| Compound | Functional | Remark | Adsorption energy difference between the foot of the step and the terrace (step minus terrace, negative if the step is favored) [eV] |
|---|---|---|---|
| lone Ni adatom at a step of Ag(100) whose edge runs along a close-packed row | PBEsol | the adatom is metastable, as it's lower once it enters or rearranges the surface; functionals disagree on its spin | -0.382 |